Ba2Cu(AsO4)2 in C2/m
functional: r²SCAN+U
ΔE_f: -2.14 eV atom⁻¹

ZrFe in Cmcm
functional: r2SCAN
ΔE_f: 0.02 eV atom⁻¹

KAmPo2 in R-3m
functional: r²SCAN+rVV10
ΔE_f: -1.18 eV atom⁻¹

LaTe in P6_3/mmc
functional: r²SCAN+rVV10
ΔE_f: -1.80 eV atom⁻¹
expt.: LaTe (Fm-3m): formation enthalpy = -279.2 kJ/mol, or -1.447 eV/atom (298 K, Knudsen effusion mass spectrometry)

BaZrSe3 in Pnma
functional: r²SCAN+rVV10
ΔE_f: -1.96 eV atom⁻¹

MnAu3In in P21/m
functional: r2SCAN
ΔE_f: -0.24 eV atom⁻¹

lammerite (Cu3(AsO4)2)
functional: r2SCAN
ΔE_f: -1.06 eV atom⁻¹
expt.: formation enthalpy = -1522.6 kJ/mol (298 K)

Na6O(PO4)Br in F-43m
functional: r2SCAN
ΔE_f: -2.04 eV atom⁻¹